{"compound": "Gd2BiO2", "space_group": "I4/mmm", "system": "-2% biaxial strain in the (001) plane", "method": "PBEsol", "density of states within about 0.2 eV of the Fermi level [states/eV per atom]": 0.135, "spin polarisation near the Fermi level [%]": -11.96, "largest spin moment on one atom [μB]": 6.823, "energy relative to the unstrained cell [meV/atom]": 9.103, "mean in-plane stress, positive in tension [GPa]": -3.711}
{"compound": "hexagonal GaZnTi", "space_group": "P-6m2", "method": "LDA (VWN)", "density of states within about 0.2 eV of the Fermi level [states/eV per atom]": 0.448, "mean Fermi velocity [10⁵ m/s]": 3.421}
{"compound": "A15 V3Ga", "space_group": "Pm-3n", "system": "+1.8% shear strain between [110] and [001]", "method": "PBEsol", "density of states within about 0.2 eV of the Fermi level [states/eV per atom]": 1.800, "energy relative to the unstrained cell [meV/atom]": 0.247, "shear stress [GPa]": 0.343}
{"compound": "tetragonal CuNi2Co", "space_group": "P4/mmm", "system": "at the lattice parameters of CoPt2Cu", "method": "HSE12s", "density of states within about 0.2 eV of the Fermi level [states/eV per atom]": 0.294, "spin polarisation near the Fermi level [%]": -11.67, "largest spin moment on one atom [μB]": 2.091}
{"compound": "cubic GaNiP", "space_group": "F-43m", "method": "WC", "density of states within about 0.2 eV of the Fermi level [states/eV per atom]": 0.303, "mean Fermi velocity [10⁵ m/s]": 6.295}
{"compound": "Y2InS", "space_group": "R-3m", "system": "on the lattice of Sc2InS", "method": "SOGGA", "density of states within about 0.2 eV of the Fermi level [states/eV per atom]": 0.492}
{"compound": "tetragonal Pd5YSb", "space_group": "P4/mmm", "method": "r2SCAN", "density of states within about 0.2 eV of the Fermi level [states/eV per atom]": 0.245}
{"compound": "CdSiN2", "space_group": "I-4m2", "method": "LDA", "density of states within about 0.2 eV of the Fermi level [states/eV per atom]": 0.128}
{"compound": "trigonal Pt2TiS2Se4", "space_group": "P3m1", "system": "(0001) plane strained biaxially by -1.5%, remaining dimensions unchanged", "method": "LDA", "density of states within about 0.2 eV of the Fermi level [states/eV per atom]": 0.280, "energy relative to the unstrained cell [meV/atom]": 6.018, "mean in-plane stress, positive in tension [GPa]": -3.499}
{"compound": "VWRhNi", "space_group": "Pmmm", "method": "PBEsol", "density of states within about 0.2 eV of the Fermi level [states/eV per atom]": 0.655, "mean Fermi velocity [10⁵ m/s]": 4.475, "shear modulus (Hill average) [GPa]": 124.7, "Young's modulus (Hill average) [GPa]": 324.8, "Poisson's ratio (Hill average)": 0.302, "longitudinal speed of sound in a polycrystal [km/s]": 5.895}
{"compound": "PdAl2", "space_group": "Fm-3m", "method": "TM", "density of states within about 0.2 eV of the Fermi level [states/eV per atom]": 0.386, "mean Fermi velocity [10⁵ m/s]": 10.54}
{"compound": "orthorhombic Sn3AgAu4", "space_group": "Pmm2", "system": "uniaxial [001] strain of -2%", "method": "HSE06", "density of states within about 0.2 eV of the Fermi level [states/eV per atom]": 0.345, "energy relative to the unstrained cell [meV/atom]": 1.408, "uniaxial stress, positive in tension [GPa]": -0.992}
{"compound": "monoclinic V2CP2", "space_group": "C2/m", "method": "r2SCAN+D3(BJ)", "density of states within about 0.2 eV of the Fermi level [states/eV per atom]": 0.359}
{"compound": "Sc2Si", "space_group": "P-62m", "method": "r2SCAN", "density of states within about 0.2 eV of the Fermi level [states/eV per atom]": 1.121}
{"compound": "tetragonal Nb3TaSe2", "space_group": "P4mm", "system": "(001) biaxial strain, ε = +3%", "method": "HSE12s+SOC", "density of states within about 0.2 eV of the Fermi level [states/eV per atom]": 0.432}
{"compound": "orthorhombic Al3RhRu3Ti", "space_group": "Amm2", "method": "r2SCAN", "density of states within about 0.2 eV of the Fermi level [states/eV per atom]": 0.442}
{"compound": "tetragonal Al4Ti5Y", "space_group": "P4/mmm", "system": "at the lattice parameters of YSc5Al4", "method": "BEEF-vdW", "density of states within about 0.2 eV of the Fermi level [states/eV per atom]": 1.401, "spin polarisation near the Fermi level [%]": 17.24, "largest spin moment on one atom [μB]": 0.927}
{"compound": "hexagonal Al3AuCa3Si2", "space_group": "P-62m", "system": "at the lattice parameters of Ca3NiAl3Si2", "method": "r2SCAN", "density of states within about 0.2 eV of the Fermi level [states/eV per atom]": 0.179}
{"compound": "tetragonal PdRuHf2", "space_group": "P4/mmm", "method": "PBEsol", "density of states within about 0.2 eV of the Fermi level [states/eV per atom]": 0.713, "mean Fermi velocity [10⁵ m/s]": 4.698, "shear modulus (Hill average) [GPa]": 57.09, "Young's modulus (Hill average) [GPa]": 155.4, "elastic constant C11 [GPa]": 270.2, "elastic constant C12 [GPa]": 137.1}
{"compound": "rhombohedral Ga3RuZn2", "space_group": "R-3m", "method": "mBEEF", "density of states within about 0.2 eV of the Fermi level [states/eV per atom]": 0.232}
{"compound": "HfPtNiGa", "space_group": "P-6m2", "method": "LDA", "density of states within about 0.2 eV of the Fermi level [states/eV per atom]": 0.521}
{"compound": "tetragonal CuRh2Mg3", "space_group": "P4/mmm", "method": "vdW-DF2", "density of states within about 0.2 eV of the Fermi level [states/eV per atom]": 0.370, "shear modulus (Hill average) [GPa]": 41.01, "Young's modulus (Hill average) [GPa]": 105.9, "elastic constant C11 [GPa]": 123.1, "elastic constant C12 [GPa]": 72.95, "elastic constant C13 [GPa]": 58.55}
{"compound": "TiSi", "space_group": "Cmcm", "method": "LDA", "density of states within about 0.2 eV of the Fermi level [states/eV per atom]": 0.367, "mean Fermi velocity [10⁵ m/s]": 3.418}
{"compound": "cubic PbCo2Fe", "space_group": "Fm-3m", "system": "at the lattice parameters of FeCo2Ge", "method": "r2SCAN", "density of states within about 0.2 eV of the Fermi level [states/eV per atom]": 0.625, "mean Fermi velocity [10⁵ m/s]": 3.240, "spin polarisation near the Fermi level [%]": -58.25, "largest spin moment on one atom [μB]": 3.090}